Compound & System & Functional & Remark & Bader charge of the reacting Si atom at the transition state [e] & Bader charge of the reacting Cu atom at the transition state [e] \\
\hline
amorphous SiO$_2$ film surface with an areal OH density of 4.1/nm² & reaction O-[C3H9Si]* + Cu(hfac)2 → O-Cu(hfac)* + [C3H9Si]hfac (Cu(hfac)2 = bis(hexafluoroacetylacetonato)copper) at a full inhibitor layer of (dimethylamino)trimethylsilane (bound by SiMe3(NMe2) + H* → SiC3H9* + C2H7N; 2.8 per nm²), surface cell area 1.45 nm² & r²SCAN+rVV10 & one patch of a glass that a learned potential made; the slab has a lower form & 2.92 & 1.27 \\